| Formula | System | Method | Remark | Trap energy above the valence band of 1L MoS$_2$, +2/+1 transition [eV] | Trap energy above the valence band of 1L MoS$_2$, +2/0 transition [eV] |
|---|---|---|---|---|---|
| V_O near the a-HfO$_2$/1L-MoS$_2$ interface | distance to interface 2 = 6.1 Å, in a-HfO$_2$, Hf coordination number 3 | HISS | one site in one model; one charge is only metastable; not converged with the cell's size; a lower structure may be missing; the same calculation in HSE06 missed its lab check | 3.81 | 3.57 |